First-principles data

MoTaS2Se2 (space group P-6m2, No. 187); r²SCAN+rVV10; electronic DOS in a window of about ±0.2 eV centered on the Fermi energy: 0.420 states/eV per atom
Pd2MnNiO4 (palladium manganese nickel oxide) (space group C2/m, No. 12), same cell size and shape as Pd2CoNiO4; DFT (r2SCAN); electronic DOS in a window of about ±0.2 eV centered on the Fermi energy: 0.270 states/eV per atom; spin polarization P close to the Fermi level: 36.18 %; highest spin moment of any atom: 2.688 Bohr magnetons
NbSSe, 2D sheet, +2% in-plane biaxial strain; GFN1-xTB (tight binding); electronic DOS in a window of about ±0.2 eV centered on the Fermi energy: 1.568 states/eV per atom; E_strained − E_unstrained: 5.846 meV atom⁻¹; mean normal membrane stress (tension positive): 1.343 N/m
Ge2SiC (space group P3m1, No. 156), under an applied pressure of 0.5 GPa; rev-vdW-DF2; electronic DOS in a window of about ±0.2 eV centered on the Fermi energy: 0.419 states/eV per atom; ⟨vF⟩: 6.138 10⁵ m/s
NbSnS4 (space group P-6m2); PBEsol+SOC; electronic DOS in a window of about ±0.2 eV centered on the Fermi energy: 0.579 states/eV per atom
beta-GaTe; LDA (VWN); electronic DOS in a window of about ±0.2 eV centered on the Fermi energy: 0.022 states/eV per atom
InAl3C3 (indium aluminum carbide) (space group P-6m2, No. 187), ε = +1% along [0001], all other strain components zero; DFT (LDA); electronic DOS in a window of about ±0.2 eV centered on the Fermi energy: 0.276 states/eV per atom
B2 AgSc (space group Pm-3m); revPBE; electronic DOS in a window of about ±0.2 eV centered on the Fermi energy: 0.867 states/eV per atom; ⟨vF⟩: 4.270 10⁵ m/s
intermetallic NbRuCoAl (space group P4mm, No. 99), +1% [001] uniaxial strain; DFT (PBEsol); electronic DOS in a window of about ±0.2 eV centered on the Fermi energy: 0.753 states/eV per atom; ⟨vF⟩: 2.827 10⁵ m/s; E_strained − E_unstrained: 1.132 meV atom⁻¹; σ (uniaxial, tension positive): 2.572 GPa
intermetallic RuRh (space group C2, No. 5), under an applied pressure of 8 GPa; LAK; electronic DOS in a window of about ±0.2 eV centered on the Fermi energy: 0.889 states/eV per atom
WMoN2 (space group Pmm2), -3% biaxial strain in the (100) plane; DFT (r2SCAN) (remark: doubtful: the k-mesh, or the interpolation on it, may be too coarse); electronic DOS in a window of about ±0.2 eV centered on the Fermi energy: 0.495 states/eV per atom
rocksalt CdSe; DFT (PBE) (remark: doubtful); electronic DOS in a window of about ±0.2 eV centered on the Fermi energy: 0.174 states/eV per atom
Si4C3Ge (space group Amm2, No. 38); PBE+D3(BJ); electronic DOS in a window of about ±0.2 eV centered on the Fermi energy: 0.100 states/eV per atom
PtNiGeSi (space group Pm, No. 6); DFT (LDA); electronic DOS in a window of about ±0.2 eV centered on the Fermi energy: 0.265 states/eV per atom
NaCl-type LaS; AM05; electronic DOS in a window of about ±0.2 eV centered on the Fermi energy: 0.554 states/eV per atom; ⟨vF⟩: 7.124 10⁵ m/s
intermetallic Sc2V2PtCu (space group P4/mmm, No. 123), under an applied pressure of 8 GPa; DFT (PBEsol); electronic DOS in a window of about ±0.2 eV centered on the Fermi energy: 0.884 states/eV per atom
intermetallic MoMn3Zn4 (space group P4/mmm, No. 123); DFT (PBEsol); electronic DOS in a window of about ±0.2 eV centered on the Fermi energy: 0.555 states/eV per atom; spin polarization P close to the Fermi level: -14.05 %; highest spin moment of any atom: 3.052 Bohr magnetons
HfZrN (hafnium zirconium nitride) (space group Cmmm, No. 65), ε = +2% along [010], all other strain components zero; DFT (PBEsol); electronic DOS in a window of about ±0.2 eV centered on the Fermi energy: 0.469 states/eV per atom; E_strained − E_unstrained: 6.597 meV atom⁻¹; σ (uniaxial, tension positive): 6.671 GPa
WAs2 (tungsten arsenide) (space group C2/m, No. 12), +3% [100] uniaxial strain; DFT (PBEsol); electronic DOS in a window of about ±0.2 eV centered on the Fermi energy: 0.459 states/eV per atom
MnPtGa (space group P63/mmc), +1% uniaxial strain along [1-100]; DFT (PBEsol); electronic DOS in a window of about ±0.2 eV centered on the Fermi energy: 0.573 states/eV per atom; spin polarization P close to the Fermi level: -30.07 %; highest spin moment of any atom: 3.269 Bohr magnetons; E_strained − E_unstrained: 0.617 meV atom⁻¹; σ (uniaxial, tension positive): 1.459 GPa
GaBNSb (space group Pmm2), on the lattice of AlBNSb; DFT (r2SCAN); electronic DOS in a window of about ±0.2 eV centered on the Fermi energy: 0.252 states/eV per atom
intermetallic NiCu2Zn (space group P4/mmm, No. 123); DFT (PBEsol); electronic DOS in a window of about ±0.2 eV centered on the Fermi energy: 0.280 states/eV per atom; ⟨vF⟩: 6.342 10⁵ m/s
intermetallic MoAg (space group P4/nmm, No. 129); WC; electronic DOS in a window of about ±0.2 eV centered on the Fermi energy: 0.862 states/eV per atom; ⟨vF⟩: 3.857 10⁵ m/s
intermetallic Au3CuSn4 (space group C2/m, No. 12); optB88-vdW; electronic DOS in a window of about ±0.2 eV centered on the Fermi energy: 0.354 states/eV per atom
eta-AuSn4 (space group Ccce, No. 68), biaxial ε∥ = +0.5%, (001) plane; DFT (r2SCAN); electronic DOS in a window of about ±0.2 eV centered on the Fermi energy: 0.411 states/eV per atom; E_strained − E_unstrained: 0.486 meV atom⁻¹; average of the two in-plane principal stresses (tension taken as positive): 0.508 GPa
SnHgSeTe (space group Pmm2), +4.5% uniaxial strain along [010], other dimensions held; DFT (PBEsol); electronic DOS in a window of about ±0.2 eV centered on the Fermi energy: 0.236 states/eV per atom; ⟨vF⟩: 6.944 10⁵ m/s; E_strained − E_unstrained: 16.01 meV atom⁻¹; σ (uniaxial, tension positive): 4.045 GPa
ordered Zr0.5Ti0.5N (space group P-3m1, No. 164); DFT (PBE); electronic DOS in a window of about ±0.2 eV centered on the Fermi energy: 0.434 states/eV per atom
TiMoN (titanium molybdenum nitride) (space group Imma, No. 74); DFT (PBE); electronic DOS in a window of about ±0.2 eV centered on the Fermi energy: 0.609 states/eV per atom
Ni6Al2BiSb (space group Pmm2), on the lattice of Ni6In2BiSb; DFT (PBEsol); electronic DOS in a window of about ±0.2 eV centered on the Fermi energy: 0.623 states/eV per atom
BaZn4Si3 (barium zinc silicide) (space group P4/mmm, No. 123); DFT (LDA); electronic DOS in a window of about ±0.2 eV centered on the Fermi energy: 0.233 states/eV per atom
B3InN2As2 (space group P3m1, No. 156); DFT (LDA); electronic DOS in a window of about ±0.2 eV centered on the Fermi energy: 0.060 states/eV per atom
Cr2AlC MAX phase (space group P63/mmc, No. 194), under an applied pressure of 3 GPa; DFT (PBE); electronic DOS in a window of about ±0.2 eV centered on the Fermi energy: 0.838 states/eV per atom